Simulation summary

Crystal, Symmetry, System, Method, Calculated largest gap near EF [eV], Calculated gap between the highest occupied and lowest unoccupied levels [eV]
Ba₃In₂As₄, C2/m, "Cd at the In position (CdIn), 1 of 6 replaced", HSE, 0.610, 0.000